Calculated properties

Bi2Ge2Se7 in C2/m, no. 12 by MACE-MPA-0 (machine-learned potential) => volume 31 Å³/atom